First-principles data

[r²SCAN] orthorhombic NbPS [#71], (011) facet, top layer S, then P: mean in-plane tensile surface stress = 3.4 N/m